First-principles data

When the reaction Ir(EtCp)(CO)2* + O* → Ir(cyclo[C(CHCH3)CHCHCHCH])(CO)2* + OH* on Ir(111) precovered with 7.4 O per nm² (slab cell with a surface area of 1.61 nm²) is calculated with rev-vdW-DF2, the C-H distance in the transition state (breaking bond) is 1.33 Å, the H-O distance in the transition state (forming bond) is 1.28 Å, the magnitude of the transition state's imaginary frequency (rigid slab) is 1182 cm-1, the net Bader charge on the adsorbate in the transition state is -0.49 e and the zero-point correction to the forward barrier is -0.16 eV.